Simulation summary

Within DFT (PBEsol), perovskite AgTaO3 (stress-free, space group R-3c, pseudocubic axes a ≤ b ≤ c) is found to have an a-axis lattice constant of 3.912 Å, a cell length b of 3.912 Å, a cell parameter along the c axis of 3.912 Å and a volume per formula unit of 59.84 Å^3. rutile-structured TiO2 with Ti-site Ge substitution (1 in 8 f.u.) ((001) thin film, 0% in-plane biaxial strain, C2/m structure, parent rutile axes a ≤ b) was studied in DFT (PBEsol) (remark: not checked against measurements), where its a-axis lattice constant equals 4.576 Å, its cell length b equals 4.576 Å, its cell parameter along the c axis equals 2.936 Å, its volume per formula unit equals 30.74 Å^3 and its largest cell-angle deviation Δθ_max from 90° equals 0.3 deg.